| Compound | Method | Result |
|---|---|---|
| NaCl-type KH(100) with a monoclinic Ni₃Sn₄(001) overlayer | r²SCAN+rVV10 | minimum interfacial distance 1.57 Å; interface dipole Δ 2.65 eV |
| B1 MgO(100) with a CuAu-I-type MnPt(001) overlayer | r²SCAN+rVV10 | minimum interfacial distance 2.23 Å; interface dipole Δ 3.08 eV |
| rhombohedral Sb₂TeSe₂(0001) with a tetragonal FePt(100) overlayer | r²SCAN+rVV10 | minimum interfacial distance 2.67 Å |
| cubic RbBr(100) with a MgCu2-type ScNi₂(100) overlayer | r²SCAN+rVV10 | minimum interfacial distance 2.74 Å; interface dipole Δ 1.48 eV |
| orthorhombic Pb₃O₄(110) with an orthorhombic PtGe(011) overlayer | r²SCAN+rVV10 | minimum interfacial distance 1.78 Å; interface dipole Δ 0.90 eV |
| monoclinic ZnSiO₃(010) with a hexagonal Hf₂S(0001) overlayer | r²SCAN+rVV10 | minimum interfacial distance 2.10 Å; interface dipole Δ 0.63 eV |
| Fm-3m Ag(100) on P42/nmc ZrO2(001) | r²SCAN+rVV10 | minimum interfacial distance 2.30 Å; interface dipole Δ 0.12 eV |
| tetragonal AgGaS₂(101) with a C49 HfGe₂(021) overlayer | r²SCAN+rVV10 | minimum interfacial distance 2.38 Å; interface dipole Δ 0.24 eV |
| monoclinic ScAl₃N₄(010) [wurtzite (11-20)] with a hexagonal BaAg₅(0001) overlayer | r²SCAN+rVV10 | minimum interfacial distance 2.39 Å; interface dipole Δ 0.97 eV |
| orthorhombic ThSe₂(001) with an orthorhombic Pt₃Ge₂(100) overlayer | r²SCAN+rVV10 | minimum interfacial distance 2.50 Å; interface dipole Δ 0.65 eV |
| I4/mmm Mn2Au(001) on P-3m1 SnSe2(0001) | r²SCAN+rVV10 | minimum interfacial distance 2.43 Å; interface dipole Δ -1.70 eV |
| orthorhombic GdScO₃(110) with a hexagonal AuSn(0001) overlayer | r²SCAN+rVV10 | minimum interfacial distance 2.15 Å; interface dipole Δ 1.79 eV |
| cubic InP(110) with a bcc Cs(100) overlayer | r²SCAN+rVV10 | minimum interfacial distance 3.37 Å; interface dipole Δ -2.18 eV |
| Cmcm YGe(010) on Pnma GeSe(100) | r²SCAN+rVV10 | minimum interfacial distance 2.46 Å; interface dipole Δ -1.43 eV |
| Pm-3m VRh3(100) on P31c Si3N4(10-10) | r²SCAN+rVV10 | minimum interfacial distance 1.84 Å; interface dipole Δ -1.26 eV |
| trigonal HfSe₂(0001) with a rhombohedral Bi(0001) overlayer | r²SCAN+rVV10 | minimum interfacial distance 3.50 Å; interface dipole Δ -1.24 eV |